Calculated properties

gaseous CoO, name: cobalt monoxide / B2GP-PLYP-D3(BJ)//ωB97X-D3(BJ) (remark: not checked against measurements; spin-contaminated; a ground state's spin is unsure) / adiabatic electron affinity: 1.95 eV
SiH2I + F⁻ channel of DEA to gaseous SiH2FI / ωB97M-V//ωB97X-D3(BJ) (remark: not checked against measurements) / thermochemical threshold energy at 0 K: 3.09 eV
gas-phase dissociative electron attachment e⁻ + Zr(OMe)2 → Zr(OMe)⁻ + OCH3 / r²SCAN-D4//ωB97X-D3(BJ) (remark: not checked against measurements; a ground state's spin is unsure) / thermochemical threshold energy at 0 K: 4.37 eV
breakup of the free BF(NH2)⁻ ion into separated BF and NH2⁻ fragments / ωB97M-V//ωB97X-D3(BJ) (remark: not checked against measurements) / dissociation energy at 0 K: 3.09 eV
substitutional W impurity at a lattice site 3.6 Å beneath the (100) surface of Cu / rev-vdW-DF2 / height of W above the clean surface's top atoms: -3.55 Å / displacement of W from the lattice site: 0.00 Å / distance from W to the nearest Cu: 2.57 Å / Bader charge of W: 0.51 e / largest displacement of a host atom: 0.11 Å
reaction Ir(C2H4)2(acac)(g) + 3/2 HCHO(g) → Ir(s) + 7/2 C2H4(g) + 7/2 CO(g) + 2 H2(g), acac: acetylacetonate / ωB97M-V with measured sublimation enthalpies (remark: this method missed its lab check) / reaction enthalpy at 298 K: 2.18 eV
(2×2)-O/Ru(0001) (0.25 ML, hcp hollow), Cl atom (bonded to 3 Ru of the surface) of reacted SiHCl3 (split into Cl2Si (on O and Ru), H (on Ru) and Cl (on Ru)), adsorption density 0.99 nm⁻² / r²SCAN+rVV10 (remark: other products may be lower) / shortest bond length Cl-Ru (to the surface): 2.47 Å / longest bond length Cl-Ru (to the surface): 2.48 Å / height above the adsorbate-free surface's top heavy atom: 0.8 Å
FSG (SiOF) with 7 at.% F (modeled as Si36F8O68), reaction Si-O + H2O → Si-OH + H-O of one molecule with one Si-O bond, one representative site, d(Si–O) = 1.62 Å, ∠Si–O–Si = 135°, attacked Si bound to 4 O, leaving O to 2 Si / r²SCAN+rVV10 (remark: not checked against measurements; the glass is a bond-switching model) / energy of the molecule beside the bond before it reacts (relative to the free gas and the empty glass): -0.48 eV